{"formula": "methylated silica glass (SiCOH) with equal numbers of methyl groups and Si atoms (simulation cell Si22C22O33H66)", "case": "reaction Si-O + HCl → Si-Cl + H-O of one molecule with one Si-O bond, selected typical bond: 1.63 Å, target Si coordination: 3 O and 1 C, leaving O coordination: 2 Si, bond angle at that O: 133°, reported for the transition state", "xc": "r2SCAN+rVV10", "remark": "the glass is a bond-switching model", "distance from the attacked Si to the leaving O [Å]": 1.87, "distance from the attacked Si to the molecule's Cl [Å]": 2.48, "distance from the molecule's Cl to the transferred H [Å]": 1.93, "distance from the leaving O to the transferred H [Å]": 1.01}
{"formula": "the gas-phase silylation Al(N(CH3)2)3 + SiH4 → Al(N(CH3)2)2(SiH3) + HN(CH3)2", "xc": "PW6B95-D3(BJ)//ωB97X-D3(BJ)", "remark": "not checked against measurements", "reaction enthalpy at 298 K [kJ/mol]": 71.4}
{"formula": "ZnInGaO4", "sg": "R3m", "case": "Li atom occupying a Ga lattice site, ordered structure, -2 charge state, defect concentration 1×10²⁰ cm⁻³, electron-phonon scattering neglected", "xc": "HSE06 (partly with r2SCAN force constants) + T-matrix and Boltzmann transport", "remark": "the same calculation in r2SCAN missed its lab check on dopants that give free carriers; the defect's scattering is probably a little low; the real, disordered material conducts heat much less well", "mean phonon-defect scattering rate (0.5 THz) [ns⁻¹]": 0.049, "mean phonon-defect scattering rate (1 THz) [ns⁻¹]": 0.75, "mean phonon-defect scattering rate (1.5 THz) [ns⁻¹]": 4.0, "mean phonon-defect scattering rate (2 THz) [ns⁻¹]": 22, "mean phonon-defect scattering rate (3 THz) [ns⁻¹]": 41, "mean phonon-defect scattering rate (4 THz) [ns⁻¹]": 42}
{"formula": "free-standing (201) slab of antipolar orthorhombic (Pbca) Hf0.5Zr0.5O2 with 5 cation layers", "case": "indexed with a = 10.0 Å, b = 5.2 Å, c = 5.1 Å, alternating Hf/Zr layers, no adsorbates", "xc": "r2SCAN+rVV10", "remark": "not checked against measurements; it may have no barrier to the lower form; only metastable", "surface energy (mean of both faces) [J/m2]": 1.87, "energy relative to the bulk monoclinic (P21/c) phase [meV per cation]": 894.1, "energy above the lowest structure found for this film [meV per cation]": 10, "magnitude of the difference between its faces' vacuum levels [eV]": 0.33}
{"formula": "NiCp2 adsorbed on bare Cu(111)", "case": "coverage 1.14 per nm², intact", "xc": "r2SCAN+rVV10", "shortest bond from adsorbate C to surface Cu [Å]": 2.60, "largest change in Ni-C bond length on adsorption [Å]": -0.019}
{"formula": "third transition state in the aqueous cleavage of the Si-Si bond of SiH2(SiH3)-SiH3 (a cluster model of silicon) by water (helped by ethylenediamine)", "case": "3 further explicit waters, etchant at 1 mol/L, associative path; at this point: H transfer", "xc": "B3LYP-D4/C-PCM", "Si-Si distance (bond to the leaving group) [Å]": 6.265, "magnitude of the imaginary frequency [cm-1]": 621}
{"formula": "the gas-phase reaction ZnCl(NEt2) → ZnCl + NEt2", "xc": "PBE0-D3(BJ)", "Zn-N distance to the leaving ligand in the reactant [Å]": 1.798, "total Wiberg-Mayer bond order to the leaving ligand": 0.54, "relaxed force constant of the bond that breaks [N/m]": 356, "Bader charge on the leaving ligand in the reactant [e]": -0.48, "electronic dissociation energy to unrelaxed fragments [kJ/mol]": 286}
{"formula": "hydrogen interstitial (H_i) in a-In-Ga-Zn-O with In:Ga:Zn = 10:1:1", "xc": "HSE06 (relaxed in HSE06)", "remark": "a learned potential made the glass; not checked against measurements; the RPA puts such levels lower in energy", "standard deviation over samples of the transition level (+1/-1, between each charge's most stable site, counting only the hydride at -1) [eV]": 0.11}
{"formula": "SiGe (F-43m) with Al on 6.25% of the Si sites (1.5×10²¹ cm⁻³)", "case": "ordered alloy, periodic array of neutral dopants, at the undoped r2SCAN lattice, no spin-orbit coupling", "xc": "r2SCAN meta-GGA", "remark": "not checked against measurements", "dopant scattering potential for holes (rms matrix element times cell volume, between states 0.80 Å⁻¹ apart and 0.36 eV from the band edge) [eV Å³]": 85}
{"formula": "a-Al2O3 (7.2 OH/nm²)", "case": "reaction O-[C6H15Si]* + MoCl5 → O-MoCl4* + [C6H15Si]Cl at a full inhibitor layer of butyl(dimethylamino)dimethylsilane (bound by SiMe2(nBu)(NMe2) + H* → SiC6H15* + C2H7N; 2.7 per nm²), 1.11 nm² supercell, gas pressure 10 Pa", "xc": "transition-state theory on HSE06-D3(BJ)//r2SCAN+rVV10", "remark": "not checked against measurements; an unconfirmed saddle; one patch of a glass that a learned potential made; the separated products may be too high; the slab has a lower form; with estimated vibrations", "log10 of the net rate per site in s⁻¹, ignoring competing reactions (250 °C)": -13.3, "log10 of the net rate per site in s⁻¹, ignoring competing reactions (400 °C)": -10.9, "log10 of the net rate per site in s⁻¹, ignoring competing reactions (550 °C)": -9.3}
{"formula": "gaseous Hf(vinyl)(OMe)3⁺", "case": "doublet, cation of: trimethoxo(vinyl)hafnium", "xc": "ωB97X-D3(BJ)", "Hirshfeld charge on the Hf atom [e]": 0.92, "Hirshfeld charge on the vinyl ligand [e]": 0.42, "Hirshfeld charge on each methoxo ligand [e]": -0.12, "Hirshfeld spin population on the Hf atom": 0.08, "Hirshfeld spin population on the vinyl ligand": 0.89, "Hirshfeld spin population on each methoxo ligand": 0.01}
{"formula": "Si4O5N2 on Si(001)", "case": "Si atom (bonded to 4 Si at 2.35 to 2.44 Å; 3.8 Å from the defect's centre; 3.2 Å into the Si from the interface) at a Si vacancy (charge 0; 0.6 Å into the Si from the interface) in a stack", "xc": "PBEsol ΔSCF on HSE06 geometries", "remark": "atoms' shifts narrowly missed their lab check; one small model of the interface; atoms move off their sites; the frozen core made Si's shifts 12% too large in test molecules", "core-level Si 2p binding-energy shift (relative to the mean line inside the Si without the defect) [eV]": 0.08, "initial-state part of the Si 2p shift (relative to the mean line inside the Si without the defect) [eV]": 0.13, "final-state (screening) part of the Si 2p shift (relative to the mean line inside the Si without the defect) [eV]": -0.05}
{"formula": "hexagonal GeO2", "case": "As interstitial, under the most favourable growth conditions for the dopant, Δμ_As = 0 eV relative to the elemental phase", "xc": "r2SCAN with HSE06 band edges", "remark": "a lower state may be missing; not checked against measurements", "formation energy with Fermi level at valence band top (charge +1) [eV]": -0.51, "formation energy with Fermi level at valence band top (charge 0) [eV]": 3.85, "formation energy with Fermi level at valence band top (charge -1) [eV]": 7.90, "formation energy with Fermi level in mid gap [eV]": 2.23}
{"formula": "amorphous In-Ga-Zn-O (In:Ga:Zn = 2:1:1)", "case": "O atom (neighbours Ga at 1.85 Å (which has 4 O), Zn at 1.90 Å (4 O), In at 2.22 Å (4 O), In at 2.32 Å (6 O); 3.49 Å from the defect) at an O vacancy holding one H (charge +1; as H on metal; the missing O was bonded to 1 In and 2 Ga; nearest metals In at 1.9 Å, Ga at 2.4 Å, Ga at 2.7 Å, Zn at 3.2 Å and Zn at 3.3 Å)", "xc": "HSE06 ΔSCF on r2SCAN geometries", "remark": "not checked against measurements; a learned potential made the glass; without the cell's charged background, about 0.2 eV higher per unit of positive charge", "core-level O 1s binding-energy shift (relative to its element's mean in the defect-free film) [eV]": -0.01}
{"formula": "thermal ALD of RhSi on Si-terminated MnP-type RhSi(011) (b < a < c) using RhF6 followed by SiH3N(CH3)2", "case": "doses: 10 Pa for 2 s then 100 Pa for 10 s, with 5 s purges", "xc": "a mean-field microkinetic model on r2SCAN+rVV10//rev-vdW-DF2 (worse than guessing on published processes)", "remark": "this model missed its lab check; some by-products' volatility is assumed; saturation is unsure, as dense layers rebuild the surface; self-limited growth, with solid C favoured; the amount may depend on the film's assumed reach", "net Rh growth per cycle (300 °C) [atoms/nm²]": 11, "net Si growth per cycle (300 °C) [atoms/nm²]": 15, "net Rh growth per cycle (400 °C) [atoms/nm²]": 11, "net Si growth per cycle (400 °C) [atoms/nm²]": 15}
{"formula": "CuAl2", "sg": "I4/mcm", "case": "jump of one host Al atom into a neighboring Al vacancy, 2.85 Å jump with fractional vector 0.18, 0.18, -0.5", "xc": "LAK + a wind-force scattering model", "remark": "the same calculation in r2SCAN missed its lab check", "electron-wind coefficient K, the wind's effective charge times the resistivity (negative if pushed along the electron flow) (current along the jump) [μΩ cm]": -101}